Simulation summary

Within HSE06@PBE, CdZnTe2 (R3m) is found to have a calculated band gap Eg of 1.70 eV.
Ga4PAsSb2 (P3m1) was studied in DFT (r2SCAN), where its lowest zone-center optical phonon frequency (negative if imaginary) equals 47.75 cm-1.
ZrRu2Nb2N5 (Imm2) was studied in r²SCAN+SOC, where its DOS near EF (about ±0.2 eV) equals 0.466 states/eV per atom.
Within PET-MAD-S 1.6 (machine-learned potential), HfZrSi2 (P2_1/c) (+1.5% strain applied along the [001] axis) is found to have an E_strain of 2.478 meV/atom and a uniaxial stress (tension positive) of 3.028 GPa.
Measurements on unstrained SnO2 (rutile, P42/mnm) find a band gap of 3.7 eV. rutile SnO2 (P42/mnm) (+2% biaxial strain in the (001) plane) was studied in SCAN, where its calculated smallest direct gap equals 1.466 eV.
GaAlAsSb (R3m) ((0001) biaxial strain, ε = +0.8%) was studied in PET-OMat-S (machine-learned potential), where its atomic volume equals 27.4 Å³ per atom.
Within PET-OMat-S (machine-learned potential), HfTaN2 (Pmmn) is found to have an atomic volume of 11.2 Å³ per atom.
Within MACE-MPA-0 (machine-learned potential), a 2D form of WTe2 (remark: without LO-TO splitting) is found to have a maximum zone-center phonon frequency (no LO-TO splitting) of 234 cm-1.